Formula  Case  Theory  Remark  E_form from 0.75 perovskite-type BaTiO3 and 0.25 perovskite-type BiScO3 [meV per formula unit]
(Bi, Sc) co-substituted perovskite BaTiO3 (2 Bi on Ba sites and 2 Sc on Ti sites per 8 formula units)  one SQS supercell, lattice and ions fully relaxed  LDA  not checked against measurements  69.5